DFT results

When an ordered monolayer of the amine C8H19N (R-NH2 → RNH2*, R = octyl) on bare Ni(111) (3.85 molecules per nm², 1 per cell) is calculated with rev-vdW-DF2 (remark: this kind of calculation missed its lab check; such tilts were far too large), the tilt angle of the tails relative to the surface normal is 52 deg.
We ran rev-vdW-DF2 on an ordered monolayer of the amine C8H19N (R-NH2 → RNH2*, R = octyl) on clean Al(111) (coverage 4.84 molecules nm⁻², 1 per surface cell) (remark: this kind of calculation missed its lab check; such tilts were far too large) and found that its tilt angle of the tails relative to the surface normal is 31 deg.
We ran rev-vdW-DF2 on an ordered monolayer of the amine C4H11N (R-NH2 → RNH2*, R = butyl) on clean Ag(111) (coverage 4.63 molecules nm⁻², 1 per surface cell) (remark: this kind of calculation missed its lab check; such tilts were far too large) and found that its tilt angle of the tails relative to the surface normal is 31 deg.
When an ordered monolayer of the alkyne C20H38 (R-C≡CH → RCC* + ½ H2, R = octadecyl) on clean Ta(110) (coverage 4.35 molecules nm⁻², 1 per surface cell) is calculated with rev-vdW-DF2 (remark: this kind of calculation missed its lab check; such tilts were far too large), the tilt angle of the tails relative to the surface normal is 38 deg.
We ran rev-vdW-DF2 on an ordered monolayer of the thiol C11H24OS (R-SH → RS* + ½ H2, R = 11-hydroxyundecyl) on bare Au(111) (4.58 molecules per nm², 1 per cell) (remark: this kind of calculation missed its lab check; without the metal adatoms that real thiolates bind; such tilts were far too large; without the herringbone reconstruction) and found that its tilt angle of the tails relative to the surface normal is 39 deg.
When an ordered monolayer of the phosphonic acid C10H6F17O3P (R-PO(OH)2 → RPO3H* + H*, R = 1H,1H,2H,2H-perfluorodecyl, H* on a surface anion) on clean rutile TiO₂ (110) surface (coverage 2.61 molecules nm⁻², 1 per surface cell) is calculated with rev-vdW-DF2 (remark: this kind of calculation missed its lab check; sensitive to the slab's thickness; such tilts were far too large), the tilt angle of the tails relative to the surface normal is 51 deg.
We ran rev-vdW-DF2 on an ordered monolayer of the phosphonic acid C11H25O3P (R-PO(OH)2 → RPO3H* + H*, R = undecyl, H* on a surface anion) on bare w-ZnO(10-10) (coverage 2.98 molecules nm⁻², 1 per surface cell) (remark: this kind of calculation missed its lab check; such tilts were far too large) and found that its tilt angle of the tails relative to the surface normal is 58 deg.
We ran rev-vdW-DF2 on an ordered monolayer of the alkyne C10H18 (C-H* + R-C≡CH → C-CH=CHR*, R = octyl) on diamond(111), with one H on each top C atom (3.65 molecules per nm², 1 per cell) (remark: this kind of calculation missed its lab check; such tilts were far too large) and found that its tilt angle of the tails relative to the surface normal is 49 deg.